Computed values

| crystal | space group | case | theory | remark | result |
|---|---|---|---|---|---|
| LiFe4GaO8 | F-43m | - | r²SCAN+U | - | calculated band gap 1.94 eV |
| HfZrSnO6 | Pna21 | - | r²SCAN+rVV10 | - | formation energy -3.17 eV per atom |
| ZnScNb2N4 | R-3m | - | the learned potential PET-MAD, at its own relaxed structure and not DFT's | - | volume in a learned potential, at its own relaxed structure 11.56 Å³ per atom; formation energy in a learned potential, at its own relaxed structures -1.235 eV per atom; energy above rivals in a learned potential, at its own relaxed structures 104 meV per atom |
| thortveitite-type Sc2Ge2O7 | - | - | r2SCAN | - | magnetic moment 0.00 μB per atom |
| La2NiInO6 | P-1 | - | r²SCAN+U | the magnetic order is undecided | largest atomic moment 1.21 μB; magnetisation 0.09 T; lead of parallel spins over the best other order 0.0 meV per magnetic atom |
| MnBe2 | Fd-3m | - | r2SCAN | - | bulk modulus 107 GPa |
| Zn7NiO8 | Cm | - | r²SCAN+U | - | magnetic moment 0.00 μB per atom |
| Ag2SiO3 | Cmc21 | - | HSE06 | - | calculated least direct gap 1.98 eV; calculated band gap with spin-orbit coupling 1.65 eV |
| MnSnAs2 | I-42d | - | r²SCAN+rVV10 | - | largest atomic moment 4.10 μB; magnetisation 0.00 T; lead of parallel spins over the best other order -104 meV per magnetic atom |
| CrS2 | I-42d | - | r²SCAN+rVV10 | - | shear modulus 12 GPa; Young's modulus 31 GPa |
| SrTiNb2N5 | Cmcm | - | r2SCAN | - | formation energy -1.37 eV per atom |
| Pr3Pt3Bi4 | I-43d | spin-unpolarized | r2SCAN | - | formation energy -0.96 eV per atom |
| WMo2Ni3Si3 | Pnma | - | r2SCAN | - | magnetic moment 0.00 μB per atom |
| NiRuSbO6 | Cmmm | - | r²SCAN+U | - | largest atomic moment 1.65 μB; magnetisation 0.00 T; lead of parallel spins over the best other order -107.2 meV per magnetic atom |
| Cu2SnO5 | P63/mmc | - | r²SCAN+rVV10 | - | volume 11.2 Å³ per atom |
| MgCo8Ru3 | P-3m1 | - | PBEsol | - | shear modulus 93 GPa; Young's modulus 245 GPa |